1. Hg$_3$STe$_2$ [I-4m2]: DFT (PBE) formation energy -0.23 eV/atom
2. Ba$_3$Sr [Fm-3m]: DFT (PBEsol) bulk modulus 10 GPa
3. ZrSiC2 [R3m], +2.25% uniaxial strain along [0001]: DFT (PBEsol) mean transverse strain -0.532 %
4. GaAlSb$_2$ [P-4m2]: DFT (PBEsol) electron effective mass 0.11 m_e